DFT results

A surface Hf atom (bonded to 5 O, and to F of the adsorbate; 2.0 Å below the adsorbate-free surface's top heavy atom) beside reacted NF3 (split into FN (on O) and 2 × F (on Hf)) on hydroxylated monoclinic HfO2(-111), with 2.3 terminal OH and 2.3 bridging OH per nm² (coverage 0.76 per nm²) was studied in HSE06 ΔSCF on r²SCAN+rVV10 geometries (remark: its lab check passed, but had no case like this; other products may be lower; less sure for a transition metal in a compound), where its hafnium 4f7/2 core-electron binding energy shift (ΔCEBE) from the same level in the substrate equals 0.44 eV.